Computed values

Q: What does PBEsol give for trigonal Zr3C2Cl2 in P-3m1?
A: The calculated density is 5.11 g/cc and the density of states at the Fermi level is 0.21 per eV per atom.

Q: What does r2SCAN give for hexagonal Ti4Al7B24 in P6mm?
A: The calculated density is 3.51 g/cc, the decomposition energy ΔEd (compound minus competing phases) is 54 meV/atom, the E_coh per atom is 5.87 eV per atom and the density of states at the Fermi level is 0.11 per eV per atom.